* HfO$_{2}$ (polar orthorhombic Pca2₁) doped with Mg on 9.38% of the cation sublattice and charge-balanced by vacancies on 4.69% of O sites, fully relaxed, single Hf$_{29}$Mg$_{3}$O$_{61}$ SQS: r²SCAN+rVV10 CN_eff(Mg) 5.2, average length of bonds to Mg 2.089 Å, CN_eff(Hf) 6.5, average length of bonds to Hf 2.120 Å, CN_eff(O) 3.4, average length of bonds to O 2.118 Å